Simulation summary

bulk SnO<sub>2</sub> (P42/mnm) in which I substitutes for 3.12 mol% of the O (dopant density 1.7×10²¹ cm⁻³), periodic array of neutral dopants, at the undoped r2SCAN lattice, site symmetry m / DFT (r2SCAN) (remark: not checked against measurements; the host is distorted throughout the cell; another form is close in energy, and other methods may prefer it) / (c − c₀)/c₀ expected on cell optimisation 1.093 % / lattice strain perpendicular to the c axis upon cell relaxation 1.873 % / relative change in lattice parameter per unit dopant concentration 9.36 Å^3 / calculated change in E<sub>g</sub> due only to the lattice strain from the dopants -0.540 eV
2H-MoS<sub>2</sub> (P63/mmc) with a substitutional Os_Mo density of 7.7×10²⁰ cm⁻³ (4.17% of the Mo sublattice), bulk layered crystal, periodic array of neutral dopants, at the undoped r2SCAN+rVV10 lattice, site symmetry mm2 / r2SCAN+rVV10 (remark: not checked against measurements) / (c − c₀)/c₀ expected on cell optimisation -0.089 % / lattice strain perpendicular to the c axis upon cell relaxation 0.094 % / relative change in lattice parameter per unit dopant concentration 0.43 Å^3 / calculated change in E<sub>g</sub> due only to the lattice strain from the dopants -0.006 eV
P63mc 4H-SiC with 1.56% substitution of C by Bi (7.6×10²⁰ cm⁻³), periodic array of neutral dopants, hexagonal site next to 4 Si, undoped r2SCAN lattice, site symmetry 3m / DFT (r2SCAN) (remark: not checked against measurements; another form is close in energy, and other methods may prefer it) / (c − c₀)/c₀ expected on cell optimisation 0.642 % / lattice strain perpendicular to the c axis upon cell relaxation 0.629 % / relative change in lattice parameter per unit dopant concentration 8.38 Å^3 / calculated change in E<sub>g</sub> due only to the lattice strain from the dopants 0.001 eV
Zn2SnO4 (P4122) with Zr on 3.12% of the Zn sites (7.7×10²⁰ cm⁻³), periodic array of neutral dopants, site beside 6 O, at the undoped r2SCAN lattice, site symmetry 2 / DFT (r2SCAN) (remark: not checked against measurements; another form is close in energy, and other methods may prefer it) / (c − c₀)/c₀ expected on cell optimisation 0.497 % / lattice strain perpendicular to the c axis upon cell relaxation 0.462 % / relative change in lattice parameter per unit dopant concentration 6.14 Å^3 / calculated change in E<sub>g</sub> due only to the lattice strain from the dopants -0.060 eV